Calculated properties

HSE06 hybrid DFT predicts that O on As's site next to Te on As's site in zinc-blende AlAs in F-43m (remark: the host may rearrange around O_As–Te_As(0)) has a complex binding energy (energy cost of separating the pair) for O(As)′ + Te(As)^• ⇌ (O(As)-Te(As))^× of 0.87 eV.
r2SCAN+rVV10 with HSE06 band edges gives N on S's site in Si2Se3S in Cm (remark: further charges may be stable) a N_unpaired (q = 0) of 1 and a N_unpaired (q = -1) of 0.00.
r2SCAN with HSE06 band edges predicts that interstitial H in Sr3WO6 in R-3 (in the growth that favours it most) has a formation energy ΔEf with the Fermi level at the center of the bandgap of 0.15 eV.
HSE06 hybrid DFT predicts that a (0 1 0) slab of CoCl2·H2O in Pna21 (terminated by Cl over Cl and Co, from the bulk band edges) has an ionization energy of 8.5 eV.